[MACE-MPA-0 (machine-learned potential)] GaAlAsSb [Pmm2], (100) slab, 18.8 Å film: surface energy σ = 0.5 J m-2
[r2SCAN] CrB-type MnB, (100) slab, 7.3 Å film: surface energy σ = 3.3 J m-2
[mBEEF] Mg2PdSn2 [I41/amd], (101) surface, 9.1 Å film (remark: doubtful: it includes the strain energy of another functional's geometry): surface energy σ = 0.7 J m-2
[EAM (force field)] PtNi2Cu3 [P3m1], (11-20) surface, 5.2 Å film: surface energy σ = 2.1 J m-2
[r2SCAN] IrCo₃ [P-6m2], (11-20) slab, 6.4 Å film (remark: doubtful: it includes the strain energy of another functional's geometry): surface energy σ = 2.5 J m-2
[PBEsol] LaAuS₂ [Pmma], (001) slab, 5.8 Å film: surface energy σ = 0.3 J m-2
[r2SCAN] RbNa₅As₂ [Immm], (010) slab, 13.4 Å film: surface energy σ = 0.3 J m-2
[r2SCAN] Ba₂NH [P-3m1], (11-20) slab, 3.9 Å film: surface energy σ = 0.4 J m-2
[PET-MAD-S 1.6 (machine-learned potential)] Pb5SSe2Te2 [C2/m], (010) surface, 6.6 Å film: surface energy σ = 0.5 J m-2
[HSE06] Y₂ZnGa₃ [P3m1], (11-20) slab, 6.5 Å film (remark: doubtful: it includes the strain energy of another functional's geometry): surface energy σ = 1.3 J m-2
[HSE06] RuCo2GeSi2 [P4mm], (110) surface, 8.1 Å film (remark: doubtful: it includes the strain energy of another functional's geometry): surface energy σ = 1.2 J m-2
[PBEsol] Ti₄CP₂N [P-3m1], (11-20) slab, 7.8 Å film: surface energy σ = 2.4 J m-2
[MS1] WInO₄ [P2₁/c], (001) slab, 8.0 Å film (remark: doubtful: it includes the strain energy of another functional's geometry): surface energy σ = 0.9 J m-2
[HSE06] FeSi2 [P4/mmm], (101) surface, 7.1 Å film (remark: doubtful: it includes the strain energy of another functional's geometry): surface energy σ = 1.8 J m-2
[HSE06] orthorhombic SrSnO₃ [Pnma], (001) slab, 8.6 Å film: surface energy σ = 1.3 J m-2
[TM] MnP-type RhAs, (100) slab, 5.6 Å film (remark: doubtful: it includes the strain energy of another functional's geometry): surface energy σ = 1.9 J m-2
[LDA] Mg8Pt2Bi3 [Cmmm], (110) surface, 15.3 Å film (remark: doubtful: it includes the strain energy of another functional's geometry): surface energy σ = 0.7 J m-2
[vdW-DF-cx] Ir4Ni [I4/m], (100) surface, 14.9 Å film (remark: doubtful: it includes the strain energy of another functional's geometry): surface energy σ = 3.7 J m-2
[PBEsol] Ni₂Cu₁₃ [P-1], (001) slab, 13.9 Å film: surface energy σ = 2.3 J m-2
[r²SCAN+rVV10] MgSc₂N [P6₃/mmc], (10-10) slab, 8.3 Å film: surface energy σ = 1.6 J m-2
[r2SCAN] CoAuCuSn₃ [P-3m1], (10-10) slab, 10.6 Å film: surface energy σ = 1.0 J m-2
[SOGGA] NpOSe [P4/nmm], (100) surface, 3.8 Å film (remark: doubtful: it includes the strain energy of another functional's geometry): surface energy σ = 0.7 J m-2
[HISS] CuGa₂Te₄ [I-42m], (101) slab, 10.3 Å film (remark: doubtful: it includes the strain energy of another functional's geometry): surface energy σ = 0.4 J m-2
[r2SCAN] RbMnO₄ [Pnma], (001) slab, 11.4 Å film: surface energy σ = 0.1 J m-2